Simulation summary

## Li2O (No. 225)
RPA on RPBE's orbitals, for r²SCAN's lowest face results
surface energy in the random phase approximation: 0.65 J/m²

## LuBeGe (No. 187)
RPA on RPBE's orbitals, for r²SCAN+rVV10's lowest face results
surface energy in the random phase approximation: 1.59 J/m²